Y6P3Se2S [C2/m, No. 12]
functional: r2SCAN
colour CIELAB (L*): 44
colour CIELAB (a*): -9
colour CIELAB (b*): -20
colour CIELAB (C*): 21

HfMn2SiC [Cmcm, No. 63]
functional: r2SCAN
states at Fermi level with spin-orbit coupling: 0.50 per eV per atom
cohesive energy with spin-orbit coupling: 5.39 eV/atom

PdMo(NH3)4O4 [I4_1/amd, No. 141]
functional: r2SCAN+rVV10
calculated least direct gap: 3.49 eV

Rb3Ag2CaBr9 [P-3m1, No. 164]
functional: r2SCAN+rVV10
interband ε2 (3 eV): 0.04
interband ε2 (5 eV): 0.55

CuAl2S4 [Fd-3m]
functional: r2SCAN
interband ε2 (0.5 eV): 22
interband ε2 (0.75 eV): 5.8
interband ε2 (1 eV): 6.3
interband ε2 (1.25 eV): 3.2
interband ε2 (1.5 eV): 1.1
interband ε2 (2 eV): 0.62

Zr6MoSb2 [P-62m]
functional: r2SCAN
nearest neighbours (Zr–Mo): 2.69 Å
nearest neighbours (Zr–Sb): 3.01 Å

SrBi3CuS6 [Pmc2_1, No. 26]
functional: r2SCAN
distance to the next valence band: 0.00 eV

Y2FeGa [P4/mmm]
functional: r2SCAN
mean interband ε2 from 800 to 2500 nm: 26

HgSnI2 [R3m, No. 160]
functional: r2SCAN+rVV10
electrons per atom (filled shells, Hg 5d): 10
band centre from the valence band top (filled shells, Hg 5d): -4.99 eV
electrons per atom (filled shells, Sn 5s): 2.0
band centre from the valence band top (filled shells, Sn 5s): -5.95 eV
electrons per atom (filled shells, Sn 5p): 1.7
electrons per atom (filled shells, I 5p): 5.2

HoPtSi [Pnma, No. 62]
functional: r2SCAN
colour CIELAB (L*): 72
colour CIELAB (a*): -1
colour CIELAB (b*): 5
colour CIELAB (C*): 6

Ni9PdAl2 [P4/mmm]
functional: r2SCAN
mean Bader charge (Ni): -0.41 e
mean Bader charge (Pd): -0.37 e
mean Bader charge (Al): 2.04 e

Rb2BaThSe4 [P2/m, No. 10]
functional: r2SCAN+rVV10
hole mass (along b): 0.71 m_e
hole mass (at 2° from the normal to the bc plane): 1.0 m_e
hole mass (at 2° from c): 2.5 m_e